Simulation summary

We ran RPBE ΔSCF on r2SCAN+rVV10 geometries on a C atom (bonded to 3 H and C; one of 8 alike) of intact adsorbed Hf(OiPr)4 on clean Ru(0001) surface (coverage 0.63 per nm²) (remark: its lab check passed, but had no case like this) and found that its C 1s binding energy (referenced to the Fermi level, calibrated to one measured line) is 284.50 eV.